DFT results

- Ba2ZnN2 (I4/mmm): DFT-r2SCAN formation energy -0.6 eV per atom
- cerium boride CeB (Cmcm): DFT-r2SCAN formation energy -0.4 eV per atom
- Sc8Zr7N6 (R-3m): DFT-r2SCAN formation energy -1.2 eV per atom
- Ti7In2B12 (Fmm2): DFT-PBEsol formation energy -1.0 eV per atom
- intermetallic Mo2Pd (C2/m): DFT-r2SCAN formation energy 0.0 eV per atom
- intermetallic Gd3Ir (Pnma): r2SCAN+rVV10 formation energy -0.5 eV per atom
- gallium monoxide (P63/mmc): rev-vdW-DF2 formation energy -1.5 eV per atom
- Mo8GeSi15 (P4mm): DFT-r2SCAN formation energy -0.4 eV per atom